According to r2SCAN, tin telluride (space group No. 194) (started as NiAs type) has an optical reflectance for 589 nm light of 61.00 %, a RI at 589 nm of 5.343, an extinction coefficient k at 589 nm of 3.817, a RI at 193 nm of 0.642 and an extinction coefficient k at 193 nm of 2.071. When SnTe (Fm-3m) is measured, the refractive index is 6.5 (at 1000 nm, 298 K). At the r2SCAN level, Ru6Al4SiGe (space group C2/m) (-0.5% uniaxial strain along [100]) shows an optical reflectance for 589 nm light of 24.64 %, a RI at 589 nm of 2.274, an extinction coefficient k at 589 nm of 1.162, a RI at 193 nm of 2.558 and an extinction coefficient k at 193 nm of 1.151. According to TM, ordered Ba0.5Sr0.5Co2P4 (space group No. 123) (+3% biaxial strain in the (001) plane, other dimensions held) has an optical reflectance for 589 nm light of 45.29 %, a RI at 589 nm of 3.093, an extinction coefficient k at 589 nm of 2.421, a RI at 193 nm of 1.965 and an extinction coefficient k at 193 nm of 1.960. According to PBEsol, YMg3Te4 (space group No. 65) has an optical reflectance for 589 nm light of 25.48 %, a RI at 589 nm of 3.011, an extinction coefficient k at 589 nm of 0.270, a RI at 193 nm of 1.151 and an extinction coefficient k at 193 nm of 2.272. According to r2SCAN, Cu8Nb (space group No. 139) has an optical reflectance for 589 nm light of 48.67 %, a RI at 589 nm of 3.089, an extinction coefficient k at 589 nm of 2.711, a RI at 193 nm of 1.098 and an extinction coefficient k at 193 nm of 2.003. According to r2SCAN, ordered Ga0.5In0.5Sb0.5As0.5 (space group No. 25) has an optical reflectance for 589 nm light of 39.33 %, a RI at 589 nm of 3.873, an extinction coefficient k at 589 nm of 1.337, a RI at 193 nm of 0.959 and an extinction coefficient k at 193 nm of 2.352. At the r2SCAN level, CaAuBi (space group P63mc) (-1.5% biaxial strain in the (0001) plane) shows an optical reflectance for 589 nm light of 50.55 %, a RI at 589 nm of 4.296, an extinction coefficient k at 589 nm of 2.590, a RI at 193 nm of 1.383 and an extinction coefficient k at 193 nm of 1.950. At the PBEsol level, NbNiO3 (space group No. 167) (remark: doubtful: two programs disagree under PBEsol) shows an optical reflectance for 589 nm light of 35.90 %, an extinction coefficient k at 589 nm of 1.867 and an extinction coefficient k at 193 nm of 1.265. According to LDA, W2V (space group No. 11) has an optical reflectance for 589 nm light of 57.45 %, an extinction coefficient k at 589 nm of 3.562, a RI at 193 nm of 1.018 and an extinction coefficient k at 193 nm of 3.051. At the r2SCAN level, Ni2Pd2TiZr2As4 (space group No. 6) shows an optical reflectance for 589 nm light of 52.27 %, a RI at 589 nm of 3.465, an extinction coefficient k at 589 nm of 3.017, a RI at 193 nm of 1.866 and an extinction coefficient k at 193 nm of 2.055. At the PBEsol level, In7N2P5 (space group No. 119) shows an optical reflectance for 589 nm light of 30.79 %, a RI at 589 nm of 3.272, a RI at 193 nm of 1.287 and an extinction coefficient k at 193 nm of 2.409. According to r2SCAN, ordered In0.75Al0.25P0.5Sb0.5 (space group No. 156) (-1% biaxial strain in the (10-10) plane) has an optical reflectance for 589 nm light of 35.44 %, a RI at 589 nm of 3.892, an extinction coefficient k at 589 nm of 0.426, a RI at 193 nm of 1.135 and an extinction coefficient k at 193 nm of 2.370. At the r2SCAN-L level, ZrHf2N2 (space group No. 160) (at 5 GPa) shows an optical reflectance for 589 nm light of 50.61 %, a RI at 589 nm of 2.794, an extinction coefficient k at 589 nm of 2.869, a RI at 193 nm of 2.331 and an extinction coefficient k at 193 nm of 1.922. At the LDA level, RuZr4 (space group No. 166) (on the lattice of Ti4Ru) shows an optical reflectance for 589 nm light of 66.73 %, a RI at 589 nm of 3.494, an extinction coefficient k at 589 nm of 4.671, a RI at 193 nm of 1.223 and an extinction coefficient k at 193 nm of 2.798. According to HSE06+BSE, MgPbSrH6 (space group No. 156) (+1.2% shear strain between [0001] and [1-100]) has an optical reflectance for 589 nm light of 25.84 % and a RI at 589 nm of 3.068. According to PBEsol, TiWNiAl5 (space group P2) (-1.5% uniaxial strain along [010]) has an optical reflectance for 589 nm light of 46.88 %, a RI at 589 nm of 3.420, an extinction coefficient k at 589 nm of 2.493, a RI at 193 nm of 1.567 and an extinction coefficient k at 193 nm of 2.880. At the r2SCAN level, MoHf2SiC4 (space group No. 156) shows an optical reflectance for 589 nm light of 28.77 %, a RI at 589 nm of 3.039, an extinction coefficient k at 589 nm of 0.868, a RI at 193 nm of 2.074 and an extinction coefficient k at 193 nm of 2.102. At the rev-vdW-DF2 level, SrO4 (space group P2/m) (on the lattice of CaO4) shows an optical reflectance for 589 nm light of 3.347 %, a RI at 589 nm of 0.703, an extinction coefficient k at 589 nm of 0.094, a RI at 193 nm of 1.845 and an extinction coefficient k at 193 nm of 0.399. According to r2SCANh, hafnium germanate (space group No. 65) (-3.6% biaxial strain in the (100) plane) has an optical reflectance for 589 nm light of 11.10 %, a RI at 589 nm of 1.999, an extinction coefficient k at 589 nm of 0.000, a RI at 193 nm of 2.397 and an extinction coefficient k at 193 nm of 0.142. According to r2SCAN, Ag8V (space group No. 139) (on the lattice of VPt8) has an optical reflectance for 589 nm light of 73.20 %, a RI at 589 nm of 1.858, an extinction coefficient k at 589 nm of 4.424, a RI at 193 nm of 1.137 and an extinction coefficient k at 193 nm of 1.694. According to PBEsol, Ag3GeS4 (space group No. 31) (+2% uniaxial strain along [001], other dimensions held) has an optical reflectance for 589 nm light of 19.71 %, a RI at 589 nm of 2.534, an extinction coefficient k at 589 nm of 0.367, a RI at 193 nm of 2.191 and an extinction coefficient k at 193 nm of 1.585. According to r2SCAN, CuCdGe2P3As (space group No. 1) has an optical reflectance for 589 nm light of 33.27 %, a RI at 589 nm of 3.388, an extinction coefficient k at 589 nm of 1.028, a RI at 193 nm of 1.631 and an extinction coefficient k at 193 nm of 2.358. According to r2SCAN, Cr3V5 (space group No. 123) (+2% uniaxial strain along [110]) (remark: doubtful: two programs disagree under PBEsol) has an optical reflectance for 589 nm light of 57.60 %, a RI at 589 nm of 3.881, an extinction coefficient k at 589 nm of 3.576, a RI at 193 nm of 0.593 and an extinction coefficient k at 193 nm of 2.422. According to HSE06+BSE, SnGa2ZnO6 (space group No. 146) has an optical reflectance for 589 nm light of 12.58 % and a RI at 589 nm of 2.099.